{"compound": "K2PbSnBr2Cl4", "space_group": "No. 1", "method": "G0W0 with spin-orbit coupling", "calculated bandgap [eV]": 3.5}